Calculations on a neutral As vacancy (next to 4 Al) in GaAl3As2P2 [Pm] (32-atom cell, from the pure elements) with PBEsol yield a formation energy of 3.8 eV. With LDA, we obtain for the (11-20) surface of LaScO3 [P-6m2] (11.9 Å film) (remark: doubtful: it includes the strain energy of another functional's geometry) a surface energy of 1.7 J/m². With PBEsol, we obtain for the neutral $\mathrm{V_{Zr}}$ defect in tetragonal HfZr$_{4}$TiSi$_{4}$ [P4/m] (30-atom supercell, referenced to the pure elements) a formation energy of 4.3 eV. Calculations on the (100) surface of Pd2CuIn [I4/mmm] (6.1 Å film) with HSE06 yield a calculated band gap of 0.0 eV. Calculations on the neutral $\mathrm{V_{As}}$ defect (site 3 of 4) in rhombohedral In$_{5}$AlAs$_{6}$ [R3] (48-atom simulation cell) with r2SCAN yield a mean outward shift of the defect site's first shell of neighbours of -0.222 Å and a largest shift of a host atom of 0.457 Å. With MACE-MPA-0+D3(BJ) (machine-learned potential), we obtain for rhombohedral SrSnS$_{3}$ [R$\bar{3}$] a volume of 25 Å³ per atom. Calculations on the (010) surface of W7Ag [Cmmm] (8.9 Å film) with PBEsol yield a work function of 4.8 eV. With r2SCAN, we obtain for the $\mathrm{H_{O}}$ defect (3-fold site) in a sheet of PdSeO$_{3}$ (substituted fraction x = 1/18) (remark: doubtful) an electron affinity of 4.8 eV.